Calculated properties

Calculations on the monoclinic N₂SiSr (010) surface (P2₁/c, monoclinic) (7.3-Å-thick slab) with GGA-PBEsol yield a γ_surf of 1.62 J/m^2.

With PET-OMat-S (machine-learned potential), we obtain for zinc-blende FeN (F-43m) an E_form of -0.21 eV atom⁻¹.